Simulation summary

[optB88-vdW//r2SCAN+rVV10] amorphous SiO2 with 4.1 OH per nm², reaction O-[C3H9Si]* + ZrCl4 → O-ZrCl3* + [C3H9Si]Cl at a full inhibitor layer of (dimethylamino)trimethylsilane (bound by SiMe3(NMe2) + H* → SiC3H9* + C2H7N; 2.8 per nm²), less one molecule per cell,, 1.45 nm² cell (remark: not checked against measurements; one patch of a glass that a learned potential made; the slab has a lower form): E_TS − E(separated reactants) = 0.68 eV, activation energy E_a referenced to the adsorbed state = 1.67 eV, energy change of reaction from isolated reactants to adsorbed products = -0.73 eV, E(separated products) − E(separated reactants) = -0.05 eV
[optB88-vdW//r2SCAN+rVV10] OH-terminated amorphous Al2O3 (7.2 groups/nm²) bearing O-Ru(PhEt)(Et-chd·H)* formed from Ru(PhEt)(Et-chd) and O-H*, reaction Ru(PhEt)(Et-chd·H)* + H2 → RuH(PhEt)(Et-chd·H)* + H* (with that H on an atom that held the fragment), simulation cell cross-section 1.11 nm² (remark: not checked against measurements; a lower path may exist; one patch of a glass that a learned potential made; the reference surface relaxed to a lower form; the slab has a lower form; the surface rearranged as it relaxed): E_TS − E(separated reactants) = 0.72 eV
[optB88-vdW//r2SCAN+rVV10] Ru(0001) (clean surface), reaction Ru(tmm)(CO)3 → Ru(tmm)(CO)2* + CO* (Ru(tmm)(CO)3 = tricarbonyl(trimethylenemethane)ruthenium) at a full inhibitor layer of 2,2,6,6-tetramethyl-3,5-heptanedione (enol) (bound by Hthd → C11H19O2* + ½ H2; 1.9 per nm²), less one molecule per cell,, simulation cell cross-section 1.57 nm² (remark: not checked against measurements; the inhibitors move aside, over an unknown barrier): E_TS − E(separated reactants) = -3.44 eV, increase in TS energy caused by the inhibitor, relative to the uninhibited surface, each at its best site = -0.29 eV, energy change of reaction from isolated reactants to adsorbed products = -3.67 eV
[rev-vdW-DF2//r2SCAN+rVV10] amorphous Si3N4 surface with 4.3 NH2 nm⁻² and 4.3 NH nm⁻², reaction WF6 → WF5* + F* at a full inhibitor layer of acetic acid (bound by AcOH + NH2* → C2H3O2* + NH3; 4.3 per nm²), simulation cell cross-section 1.16 nm² (remark: not checked against measurements; its edge-sharing tetrahedra may be unusually reactive; one patch of a glass that a learned potential made; the slab has a lower form): E_TS − E(separated reactants) = 0.03 eV, activation energy E_a referenced to the adsorbed state = 0.41 eV, increase in TS energy caused by the inhibitor, relative to the uninhibited surface, each at its best site = 0.35 eV, energy change of reaction from isolated reactants to adsorbed products = -0.59 eV